Computed values

Task: estimate the MACE-MPA-0 (machine-learned potential) result for Co2Al3 (R-3m).
Answer: c44 51.26 GPa, isotropic Poisson ratio (VRH) 0.312, longitudinal wave speed cL in a polycrystal 6.306 km s⁻¹, polycrystalline shear wave velocity 3.298 km s⁻¹ and Debye temperature ΘD from the average sound velocity 467.6 K

Task: estimate the SevenNet-l3i5 (machine-learned potential) result for Hf4AuSnN2 (P-6m2).
Answer: c44 56.84 GPa, isotropic Poisson ratio (VRH) 0.353, longitudinal wave speed cL in a polycrystal 4.161 km s⁻¹, polycrystalline shear wave velocity 1.985 km s⁻¹ and Debye temperature ΘD from the average sound velocity 260.7 K

Q: What does r2SCAN give for 2H-SiGe?
A: The c44 is 50.81 GPa, the isotropic Poisson ratio (VRH) is 0.198, the longitudinal wave speed cL in a polycrystal is 6.567 km s⁻¹, the polycrystalline shear wave velocity is 4.030 km s⁻¹ and the Debye temperature ΘD from the average sound velocity is 477.8 K.

Task: estimate the MACE-MPA-0 (machine-learned potential) result for tetragonal YCo2Ga2 (I4/mmm).
Answer: c44 42.63 GPa, isotropic Poisson ratio (VRH) 0.327, longitudinal wave speed cL in a polycrystal 4.643 km s⁻¹, polycrystalline shear wave velocity 2.354 km s⁻¹ and Debye temperature ΘD from the average sound velocity 309.3 K

Q: What does MACE-MPA-0 (machine-learned potential) give for tetragonal La2Y2Sb3Bi (I4/mmm)?
A: The c44 is 20.96 GPa, the largest normal-mode wavenumber at the simulation cell's Brillouin-zone center is 148.3 cm-1, the alloy formation enthalpy from the I4/mmm parent compounds La4Sb3Bi and Y4Sb3Bi is 27.44 meV per atom, the isotropic Poisson ratio (VRH) is 0.250, the longitudinal wave speed cL in a polycrystal is 3.814 km s⁻¹ and the polycrystalline shear wave velocity is 2.202 km s⁻¹.

Q: What does PET-MAD-S 1.6 (machine-learned potential) give for trigonal Ta2Nb (P-3m1)?
A: The c44 is 21.86 GPa, the isotropic Poisson ratio (VRH) is 0.402, the longitudinal wave speed cL in a polycrystal is 3.402 km s⁻¹, the polycrystalline shear wave velocity is 1.379 km s⁻¹ and the Debye temperature ΘD from the average sound velocity is 176.7 K.

Q: What does PET-OMAD-S (machine-learned potential) give for hexagonal LaAuSi (P6_3/mmc)?
A: The c44 is 41.54 GPa and the isotropic Poisson ratio (VRH) is 0.282.

Q: What does PET-MAD-S 1.6 (machine-learned potential) give for trigonal SrMgAu2Ge2 (P-3m1)?
A: The c44 is 17.46 GPa, the isotropic Poisson ratio (VRH) is 0.342, the longitudinal wave speed cL in a polycrystal is 3.413 km s⁻¹, the polycrystalline shear wave velocity is 1.672 km s⁻¹ and the Debye temperature ΘD from the average sound velocity is 201.9 K.

Q: What does PET-OMAD-S (machine-learned potential) give for rhombohedral Mg3TiRh4 (R-3m)?
A: The c44 is 65.44 GPa, the isotropic Poisson ratio (VRH) is 0.286, the longitudinal wave speed cL in a polycrystal is 5.526 km s⁻¹, the polycrystalline shear wave velocity is 3.024 km s⁻¹ and the Debye temperature ΘD from the average sound velocity is 412.3 K.

Task: estimate the SevenNet-0 (machine-learned potential) result for tetragonal Hf4CoZn (P4/mmm).
Answer: c44 10.34 GPa, isotropic Poisson ratio (VRH) 0.455, longitudinal wave speed cL in a polycrystal 3.240 km s⁻¹, polycrystalline shear wave velocity 0.932 km s⁻¹ and Debye temperature ΘD from the average sound velocity 119.1 K

Task: estimate the r2SCAN result for tetragonal FeIr4Zn (P4/mmm) (remark: not the ground state; doubtful).
Answer: c44 108.5 GPa, isotropic Poisson ratio (VRH) 0.300, longitudinal wave speed cL in a polycrystal 4.811 km s⁻¹, polycrystalline shear wave velocity 2.571 km s⁻¹ and Debye temperature ΘD from the average sound velocity 356.0 K

Q: What does PET-OMAD-S (machine-learned potential) give for CaZnGa3 (I-4m2)?
A: The c44 is 30.31 GPa, the isotropic Poisson ratio (VRH) is 0.285, the longitudinal wave speed cL in a polycrystal is 4.183 km s⁻¹, the polycrystalline shear wave velocity is 2.292 km s⁻¹ and the Debye temperature ΘD from the average sound velocity is 286.3 K.

Q: What does PBEsol give for rhombohedral Bi2PbSnO6 (R3) (remark: doubtful: the cell is unstable against strain in DFT)?
A: The c44 is 25.63 GPa, the isotropic Poisson ratio (VRH) is 0.445, the longitudinal wave speed cL in a polycrystal is 3.305 km s⁻¹, the polycrystalline shear wave velocity is 1.043 km s⁻¹ and the Debye temperature ΘD from the average sound velocity is 141.3 K.

Task: estimate the PET-MAD-S 1.6 (machine-learned potential) result for Be2SnSiAs4 (I-4).
Answer: c44 61.48 GPa, isotropic Poisson ratio (VRH) 0.216, longitudinal wave speed cL in a polycrystal 5.372 km s⁻¹, polycrystalline shear wave velocity 3.232 km s⁻¹ and Debye temperature ΘD from the average sound velocity 388.4 K

Q: What does PET-MAD-S 1.6 (machine-learned potential) give for tetragonal Hf5Se4 (I4/m)?
A: The c44 is 58.40 GPa, the isotropic Poisson ratio (VRH) is 0.274, the longitudinal wave speed cL in a polycrystal is 3.713 km s⁻¹, the polycrystalline shear wave velocity is 2.073 km s⁻¹ and the Debye temperature ΘD from the average sound velocity is 248.3 K.

Q: What does PET-OMat-S (machine-learned potential) give for tetragonal Pt2ZnGa2 (P4/mbm)?
A: The c44 is 47.55 GPa, the isotropic Poisson ratio (VRH) is 0.380, the longitudinal wave speed cL in a polycrystal is 3.831 km s⁻¹, the polycrystalline shear wave velocity is 1.685 km s⁻¹ and the Debye temperature ΘD from the average sound velocity is 223.9 K.